Q: What does r²SCAN give for Na3Bi2SbS6 [C2/m]?
A: The average Bader volume of Na is 9.5 Å^3, the average Bader volume of Bi is 21.6 Å^3, the average Bader volume of Sb is 20.4 Å^3 and the average Bader volume of S is 31.7 Å^3.

Q: What does r²SCAN give for Fe3Mn3Si2 [R3m, No. 160]?
A: The average Bader volume of Mn is 10.9 Å^3, the average Bader volume of Fe is 11.3 Å^3 and the average Bader volume of Si is 14.4 Å^3.

Task: estimate the r2SCAN+rVV10 result for Cm2TeI2 [R-3m].
Answer: average QTAIM atomic volume of Cm 22.7 Å^3, average Bader volume of Te 36.8 Å^3 and average Bader volume of I 46.6 Å^3

Task: estimate the r²SCAN result for ZnRh5Mg4 [P4/mmm, No. 123].
Answer: average Bader volume of Mg 5.1 Å^3, average Bader volume of Rh 22.6 Å^3 and average Bader volume of Zn 11.0 Å^3